First-principles data

## Fe3O4 in C2/m
r2SCAN+U results
max. atomic moment: 3.89 Bohr magnetons
μ_0M_s: 0.00 T
magnetic energy difference ΔE = E$_{other}$ − E$_{FM}$ (lowest-energy other order): -98 meV per magnetic atom
experimental value: Fe3O4 (Fd-3m): ordered moment = 3.7 μB (powder, for Fe, 298 K, B (octahedral) site, room temperature uncertain); Fe3O4 (spinel, Fd-3m): saturation magnetisation = 0.6 T (298 K)

## Pd$_2$AgCd in Fm-3m
r²SCAN results
average volume per atom: 16.5 A^3/atom

## Zr$_3$Al(111) surface in Pm-3m
r²SCAN results
surface energy γ: 1.81 J/m2

## NaInSe2 in R-3m
r2SCANh results
formation energy: -1.04 eV per atom

## Sr$_2$Mg$_{15}$Al$_2$ in R-3m
r²SCAN results
formation energy: -0.04 eV per atom

## SrBe3O4 in P-62c
an optimally tuned hybrid (PBE-based, with a spin-orbit correction) results
calculated E$_g$^dir − E$_g$ (optimally tuned hybrid): 0.00 eV

## Li$_3$Ni$_2$N$_2$ in Pmm2
r²SCAN results
net magnetic moment μ: 0.00 Bohr magnetons per atom

## Ac$_2$NiMnO$_6$ in R-3
r2SCAN+U fit to orders results
spin-wave bandwidth (total-energy mapping method): 245 meV
Weiss temperature θ from a fit to spin-configuration energies: 438 K
magnon stiffness by total-energy mapping analysis: 191 meV Å²